Computed values

- Mg transport along the coincidence interface of Cu(111) with Ti(0001), 4:3 coincidence cell, rotation angle 30°, Ti strained by -0.6% and -0.6%: PBEsol (remark: the same calculation in r2SCAN missed its lab check; an idealized interface; may depend on the cell's width) energy barrier for Mg interstitial or interstitialcy migration along [-101] 1.34 eV, energy barrier for Mg interstitial or interstitialcy migration along [1-21] 1.34 eV